Calculated properties

With r2SCAN+rVV10, we obtain for rhombohedral francium lead arsenide FrPbAs [R3m, no. 160] a mean Bader charge (Fr) of 0.68 e, a mean Bader charge (Pb) of 0.23 e and a mean Bader charge (As) of -0.91 e.
Calculations on tetragonal Ti2NiCu intermetallic [P4/mmm, no. 123] with r2SCAN meta-GGA yield a mean Bader charge (Ti) of 1.27 e, a mean Bader charge (Ni) of -1.36 e and a mean Bader charge (Cu) of -1.17 e.